Computed values

ωB97M-V//ωB97X-D3(BJ) gives the dissociation of SnOI2⁻ into SnI2 and O⁻ in the gas phase (remark: not checked against measurements) a ΔE_diss(0 K) of 4.03 eV. ωB97M-V//ωB97X-D3(BJ) predicts that the gas-phase dissociation InMe2(NH2)⁺ → InMe(NH2) + CH3⁺ (remark: not checked against measurements) has a ΔE_diss(0 K) of 4.46 eV. ωB97M-V//ωB97X-D3(BJ) predicts that [CHFBrI]⁻ (loose complex) → Br⁻ + CHFI in the gas phase (remark: not checked against measurements) has a ΔE_diss(0 K) of 0.78 eV. ωB97M-V//ωB97X-D3(BJ) predicts that the gas-phase dissociation PHF2⁻ → PF2⁻ + H (remark: not checked against measurements; the ion is at best metastable) has a ΔE_diss(0 K) of 2.38 eV. ωB97M-V//ωB97X-D3(BJ) predicts that the gas-phase release of a singly charged hydrogen cation from SnH2(C2H4)⁺ to form SnH(C2H4) (remark: not checked against measurements) has a ΔE_diss(0 K) of 8.38 eV. ωB97M-V//ωB97X-D3(BJ) gives the gas-phase dissociation BMe2(NH2)⁺ → BMe2⁺ + NH2 (remark: not checked against measurements) a ΔE_diss(0 K) of 2.10 eV. ωB97M-V//ωB97X-D3(BJ) predicts that the gas-phase dissociation Cu(NEtMe)⁻ → Cu + NEtMe⁻ (remark: not checked against measurements) has a ΔE_diss(0 K) of 2.11 eV. ωB97M-V//ωB97X-D3(BJ) gives the gas-phase dissociation TaHF3⁻ → TaHF2 + F⁻ (remark: not checked against measurements; a ground state's spin is unsure) a ΔE_diss(0 K) of 3.93 eV.